Calculated properties

monoclinic Au2Co2YAs2 (space group Pm)
functional: r2SCAN
average DOS within approximately ±0.4 eV of the Fermi level: 0.541 states/eV per atom
spin polarization ratio near the Fermi energy: -39.18 %

tetragonal Cu2LaGe2 (space group I4/mmm), germanium-site silicon (Si(Ge)), x_Si = 25%
functional: RPBE
average DOS within approximately ±0.4 eV of the Fermi level: 0.285 states/eV per atom

HfTi2N3 (space group I4/mmm), Nb substituting for Hf, 1 in 5
functional: revPBE
average DOS within approximately ±0.4 eV of the Fermi level: 0.396 states/eV per atom

hexagonal Y2Ca2CAs2 (space group P-6m2)
functional: PBE
average DOS within approximately ±0.4 eV of the Fermi level: 0.167 states/eV per atom
GH: 23.80 GPa
VRH-averaged elastic modulus E: 62.93 GPa
c11: 91.11 GPa
c12: 58.46 GPa
c13: 29.78 GPa

CoNiSi4 (space group P4/mmm)
functional: AM05
average DOS within approximately ±0.4 eV of the Fermi level: 0.184 states/eV per atom

GaBi (space group P4/nmm), Cd substituting for Ga, 25% Cd
functional: PBE
average DOS within approximately ±0.4 eV of the Fermi level: 0.467 states/eV per atom

cubic ordered Hf0.25Zr0.75C (space group Pm-3m), zirconium-site vanadium, 1-in-12 replacement
functional: PBEsol
average DOS within approximately ±0.4 eV of the Fermi level: 0.194 states/eV per atom

monoclinic NiLiP2O7 (space group C2), neutral oxygen vacancy defect (Vac(O)) (site 4 of 4), 33-atom simulation cell
functional: r2SCAN
average DOS within approximately ±0.4 eV of the Fermi level: 0.110 states/eV per atom
spin polarization ratio near the Fermi energy: -34.40 %
net spin magnetisation per cell: 5 μB
max. atomic spin moment ms: 1.644 μB

hexagonal AgLi2P (space group P6_3/mmc), silver-site manganese (Mn(Ag)), 1-in-6 replacement
functional: PBE
average DOS within approximately ±0.4 eV of the Fermi level: 0.176 states/eV per atom
spin polarization ratio near the Fermi energy: -55.59 %
net spin magnetisation per cell: 4.102 μB
max. atomic spin moment ms: 3.948 μB

tetragonal CoFeLa2Si2 (space group P-4m2)
functional: r2SCAN
average DOS within approximately ±0.4 eV of the Fermi level: 0.507 states/eV per atom

hexagonal AuScSi (space group P-6m2)
functional: r2SCAN
average DOS within approximately ±0.4 eV of the Fermi level: 0.386 states/eV per atom

tetragonal ordered Hf0.5Ti0.5C (space group P4/mmm), neutral titanium on the hafnium site (Ti(Hf)), 32-atom simulation cell
functional: PBEsol
average DOS within approximately ±0.4 eV of the Fermi level: 0.158 states/eV per atom